DFT results

Task: estimate the DFT (PBEsol) result for In3CuCl4 (I-42m).
Answer: hole mass (harmonic mean over directions) 1.931 m_e

Task: estimate the B3PW91 result for CuAu-type CuGaTe2.
Answer: volume 27.8 Å³/atom

Task: estimate the DFT (PBEsol) result for Ta6PdSb (Pm-3).
Answer: density of states within about 0.2 eV of the Fermi level 1.431 states/eV per atom

Task: estimate the PET-OMat-S (machine-learned potential) result for Rb2SBr4 (I4/mmm).
Answer: shear modulus (Hill average) 4.52 GPa, Young's modulus (Hill average) 11.51 GPa, elastic constant C11 14.85 GPa, elastic constant C12 4.35 GPa, elastic constant C13 5.37 GPa and elastic constant C33 16.86 GPa

Task: estimate the DFT (r2SCAN) result for Al2InGaPSb3 (Amm2).
Answer: formation energy -0.23 eV/atom

Task: estimate the vdW-DF-cx result for YSc2InN4 (Pmmm) (remark: doubtful).
Answer: hole mass (harmonic mean over directions) 0.590 m_e

Q: What does MACE-MPA-0 (machine-learned potential) give for Ba3Sc2ZrO9 (P-3m1) (+3% equibiaxial strain in (11-20))?
A: The volume is 15.6 Å³/atom.

Q: What does DFT (PBEsol) give for Sn6SSe4Te (P3m1) (remark: without LO-TO splitting)?
A: The highest zone-center phonon is 201 cm-1.

Q: What does hybrid DFT (HSE06) give for RuPSe (P21/c) (at 9 GPa)?
A: The volume is 15.3 Å³/atom.

Task: estimate the optB86b-vdW result for Ru2GeAl (P4/mmm).
Answer: density of states within about 0.2 eV of the Fermi level 0.501 states/eV per atom and mean Fermi velocity 4.747 10⁵ m/s

Task: estimate the DFT (r2SCAN) result for BeCuAgGeTe4 (I-4).
Answer: lowest optical phonon at the zone centre (negative if imaginary) 47.51 cm⁻¹

Q: What does PET-MAD-S 1.6+D3(BJ) (machine-learned potential) give for TiSn3S3Se5 (P3m1) (under uniaxial strain of -0.8% in the [1-100] direction) (remark: without LO-TO splitting)?
A: The highest zone-center phonon is 342 cm-1.

Q: What does HSEsol give for ordered Mg0.5Hg0.5O (R-3m) (at 4 GPa)?
A: The calculated smallest direct gap is 3.498 eV.

Q: What does DFT (r2SCAN) give for CuCdAlS3 (Cm) (+2% biaxial strain in the (001) plane)?
A: The lowest optical phonon at the zone centre (negative if imaginary) is 62.02 cm⁻¹.

Q: What does DFT (r2SCAN) give for In3GaAlP5 (R3m) (using the In3GaAlAs5 cell parameters)?
A: The mean distance to the nearest neighbour is 2.520 Å and the mean distance from the P site to its 4 nearest neighbours is 2.572 Å.

Q: What does DFT (LDA) give for Mn2CoAl (P4mm)?
A: The density of states within about 0.2 eV of the Fermi level is 1.085 states/eV per atom, the mean Fermi velocity is 1.603 10⁵ m/s, the spin polarisation near the Fermi level is 27.22 % and the largest spin moment on one atom is 2.703 μB.

Q: What does HSE06+D3 give for N3Cl (Cmc21) (remark: doubtful: two programs disagree under rVV10)?
A: The lattice constant c is 4.380 Å.

Q: What does GW (G0W0@HSE06) give for 2H-WTe2?
A: The calculated band gap is 1.30 eV.
When WTe2 (1T') is measured, the band gap is 0.06 eV (monolayer, film, epitaxial, approximate, spin-orbit gap, STS and ARPES).

Q: What does hybrid DFT (HSE06) give for Pt2AgZn (P4/mmm) (at 6 GPa)?
A: The calculated band gap is 0.00 eV.

Q: What does DSH give for HfPbO4 (Cmmm) (using the HfSnO4 cell parameters)?
A: The calculated band gap is 4.03 eV.

Task: estimate the DFT (PBEsol) result for Sc3InO6 (P-3m1).
Answer: hole mass (harmonic mean over directions) 0.824 m_e, shear modulus (Hill average) 64.34 GPa, Young's modulus (Hill average) 171.4 GPa, elastic constant C11 273.5 GPa and elastic constant C12 173.5 GPa

Q: What does PET-OMAD-S (machine-learned potential) give for Sr2CaO3 (P-3m1)?
A: The lowest optical phonon at the zone centre (negative if imaginary) is 95.32 cm⁻¹, the mean lattice thermal conductivity at 300 K is 5.698 W/(m K), the lattice thermal conductivity across the c axis at 300 K is 5.770 W/(m K), the lattice thermal conductivity along the c axis at 300 K is 5.553 W/(m K) and the mean lattice thermal conductivity at 300 K with a single isotope of each element is 5.714 W/(m K).

Q: What does DFT (PBEsol) give for Zn3HgS2Se2 (R3m)?
A: The calculated smallest direct gap is 0.648 eV.

Q: What does PET-OMat-S (machine-learned potential) give for BaAuAs (P-6m2)?
A: The lowest optical phonon at the zone centre (negative if imaginary) is 59.86 cm⁻¹.

Q: What does DFT (r2SCAN) give for Cs2Li2Cd2Te3Se (C2)?
A: The calculated band gap is 2.04 eV.

Q: What does DFT (LDA) give for Au2HgGeTe4 (I-42m)?
A: The volume is 30.0 Å³/atom.

Q: What does DFT (PBEsol) give for Cu3Si (Pmmm)?
A: The resistivity at 300 K is 6.9 μΩ cm.
Experiment gives Cu3Si (phase not stated) a resistivity of 53 μΩ cm (film, 293 K).

Q: What does HSE12 give for MgZnYSi2 (Pmmm)?
A: The density of states within about 0.4 eV of the Fermi level is 0.234 states/eV per atom and the highest zone-centre vibration of the computed cell is 484.5 cm⁻¹.

Q: What does vdW-DF2 give for HgInCl (F-43m)?
A: The hole mass (harmonic mean over directions) is 0.278 m_e.

Task: estimate the DFT (PBEsol) result for Cd2Hg2ZnS5 (Imm2).
Answer: volume 23.8 Å³/atom

Task: estimate the AM05 result for Ca2Cd2SiGe (Imma) (remark: doubtful).
Answer: density of states within about 0.4 eV of the Fermi level 0.259 states/eV per atom

Q: What does PET-MAD-S 1.6+D3(BJ) (machine-learned potential) give for wurtzite InAs (P63mc) (under uniaxial strain of -0.8% in the [0001] direction)?
A: The lowest optical phonon at the zone centre (negative if imaginary) is 45.40 cm⁻¹.